DFT results

Calculations on YScO4 [Cm] (+2% biaxial strain in the (010) plane, other dimensions held) with GGA-PBEsol (remark: without LO-TO splitting) yield a highest optical phonon frequency at Γ of 882 cm-1.
With PET-OMat-S+D3(BJ) (machine-learned potential), we obtain for stannite Cu2ZnSiTe4 ((100)-plane biaxial strain: -2.4%) (remark: without LO-TO splitting) a highest optical phonon frequency at Γ of 360 cm-1.
With GGA-PBEsol, we obtain for TaMo5 [Cmmm] (-1% biaxial strain in the (001) plane) (remark: without LO-TO splitting) a highest optical phonon frequency at Γ of 276 cm-1.
Calculations on C6N4 [P21/c] (at 1.5 GPa) with HSE06+D3(BJ) (remark: without LO-TO splitting) yield a highest optical phonon frequency at Γ of 2399 cm-1.